Simulation summary

Compound, Symmetry, Theory, Atomic volume [Å3/atom]
Hf4MnPd3, "P4/mmm, tetragonal", r2SCAN, 17
CaPd4P2, "P42/mnm, tetragonal", r2SCAN, 16
Ba3Pt3In, "C2/m, monoclinic", r2SCAN, 29
SrCu4As3, "P4/mmm, tetragonal", r2SCAN, 17
K3CaCr2Cl9, "P-3m1, trigonal", r2SCAN+U+rVV10, 26
B2TeO6, P21/c, r2SCAN, 14
Na2LiAgSe2, "Ibam, orthorhombic", r2SCAN, 21
CaBi(AsO4)2, "I-4, tetragonal", r2SCAN, 12